Computed values

* La8Sb3As2S3 (C2/m), +0.5% uniaxial strain along [001]: PET-OMat-S (machine-learned potential) average volume per atom 30.3 Å3/atom